When Cu3FeSc4O9 (P-6m2) is calculated with r2SCAN+U, the largest atomic moment is 3.77 μB, the magnetisation is 0.00 T and the lead of parallel spins over the best other order is -251 meV per magnetic atom.
We ran r²SCAN on TiNbSn2 (P63/mmc) (remark: the magnetic order is undecided) and found that its largest atomic moment is 0.51 μB, its magnetisation is 0.00 T, its size of the spin polarisation at Fermi level is 0.00 % and its lead of parallel spins over the best other order is -2 meV per magnetic atom.
When Sr8Ni4O15 (Pmmm) is calculated with r²SCAN (remark: the magnetic order is undecided), the largest atomic moment is 0.83 μB, the magnetisation is 0.08 T, the size of the spin polarisation at Fermi level is 37 % and the lead of parallel spins over the best other order is 0.0 meV per magnetic atom.
We ran r²SCAN on Mn4IrPd3 (P4mm) and found that its largest atomic moment is 4.02 μB, its magnetisation is 0.02 T, its size of the spin polarisation at Fermi level is 17 % and its lead of parallel spins over the best other order is -183 meV per magnetic atom.
When Sr6Ge (Cmmm) is calculated with r²SCAN, the largest atomic moment is 0.15 μB, the magnetisation is 0.07 T and the size of the spin polarisation at Fermi level is 34 %.
When NbV3Cr4Al4 (P4mm) is calculated with r²SCAN, the largest atomic moment is 2.15 μB, the magnetisation is 0.00 T and the size of the spin polarisation at Fermi level is 0.00 %.
We ran r²SCAN on Nb2FeC (P63/mmc) and found that its largest atomic moment is 2.73 μB, its magnetisation is 0.44 T, its size of the spin polarisation at Fermi level is 10 % and its lead of parallel spins over the best other order is 12 meV per magnetic atom.
We ran r²SCAN on FePdPt (I4mm) and found that its largest atomic moment is 3.35 μB, its magnetisation is 1.06 T, its size of the spin polarisation at Fermi level is 49 % and its lead of parallel spins over the best other order is 20 meV per magnetic atom.